Simulation summary

Formula  Case  Theory  Remark  Nuclear quadrupole coupling constant C_Q of ¹⁷O [MHz]
low-density amorphous structure of InGaZnO4 at 5.24 grams per cubic centimetre  O atom (bonded to 2 In and 1 Zn; 3.51 Å from the defect) at an O vacancy (charge 0; the missing O was bonded to 1 In, 1 Ga and 1 Zn; nearest metals In at 1.4 Å, Ga at 1.4 Å, Zn at 2.6 Å, Zn at 3.4 Å and Zn at 3.5 Å)  LAK on r²SCAN geometries  such values missed their lab check; a learned potential made the glass  4.15